Calculated properties

Ca6Rh2Sn (space group Immm, orthorhombic) was studied in DFT (r2SCAN), where its magnetic moment per atom equals 0.14 μB per atom.
Ba8Au3N (space group C222) was studied in DFT (r2SCAN), where its electric field gradient V_zz at N equals -0.09 ×10²¹ V/m², its asymmetry parameter of the electric field gradient at N equals 0.90, its N quadrupolar coupling constant C_Q (absolute value) equals 0.043 MHz and its highest NQR transition frequency for N equals 0.042 MHz.